DFT results

amorphous InGaZnO<sub>4</sub> generated with a cooling rate of 270 K/ps, O atom (bonded to 2 Ga and 1 Zn; 2.36 Å from the defect) at interstitial H (charge +1; as a hydroxyl; nearest metals Ga at 2.3 Å, In at 2.5 Å, Ga at 2.5 Å, Zn at 2.6 Å and Ga at 2.7 Å) | HSE06 on r2SCAN geometries (remark: such values missed their lab check; a learned potential made the glass) | ¹⁷O QCC (C_Q): 5.19 MHz